DFT results

AM05 run on ordered Ba0.5Sr0.5O (space group No. 123) finished: mean electronic relative permittivity = 4.037, long-wavelength refractive index (mean over directions) = 2.009, birefringence (extraordinary less ordinary index) = 0.000
LDA run on Ca2PdZn3 (space group No. 166) finished: formation energy = -0.45 eV/atom
rVV10 run on FrLuTe2 (space group No. 194) finished: volume = 39.5 Å³/atom
AM05+U run on Ba2IrZnO6 (space group No. 225), P = 12 GPa (remark: not the ground state) finished: density of states within about 0.2 eV of the Fermi level = 0.600 states/eV per atom, spin polarisation near the Fermi level = 17.07 %, largest spin moment on one atom = 0.864 μB
PET-OMat-S (machine-learned potential) run on NbV2Al3 (space group C2/m) finished: shear modulus (Hill average) = 55.12 GPa, Young's modulus (Hill average) = 146.5 GPa, highest zone-centre vibration of the computed cell = 357.4 cm⁻¹, energy of mixing from VAl and NbAl in the Cmmm structure = 6.926 meV/atom, Poisson's ratio (Hill average) = 0.329, longitudinal speed of sound in a polycrystal = 6.561 km/s
rVV10 run on SrIn2I4 (space group No. 12) (remark: without LO-TO splitting) finished: highest zone-center phonon = 129 cm-1
r²SCAN run on Pt4Mg3In5 (space group No. 215) finished: lattice constant a = 6.344 Å, density = 9.284 g/cm³, mean distance to the nearest neighbour = 2.747 Å
HSE06 run on LiAgZnSiSe3Te (space group P1) finished: volume = 24.9 Å³/atom